Simulation summary

formula	space group	case	functional	remark	result
CaPdSn	P4/nmm	using the CaNiSn cell parameters	HSE06 hybrid DFT	without LO-TO splitting	top optical phonon 217 cm-1
Ca₂GaNPt	P4/mmm	-	HSE12+SOC	-	theoretical band gap 0.00 eV
ClNaSeSr	R3m	-	r2SCAN meta-GGA	-	mean electron mass 0.35 m_e
CGa₂S	I4̄2d	-3.6% equibiaxial strain in (100)	DFT-LDA	-	energy relative to the unstrained cell 25.54 meV/atom; mean in-plane stress, positive in tension -7.516 GPa